1. hexagonal Ca3P2 in P63/mmc, #194: r2SCAN average volume per atom 31 Å³/atom